At the DFT-PBEsol level, BiRh3Zn2 [P-3m1] shows a lowest optical phonon at the zone centre (negative if imaginary) of 111.0 cm⁻¹.
According to MACE-MPA-0+D3(BJ) (machine-learned potential), CS14 [R-3m] has a lowest optical phonon at the zone centre (negative if imaginary) of 27.73 cm⁻¹.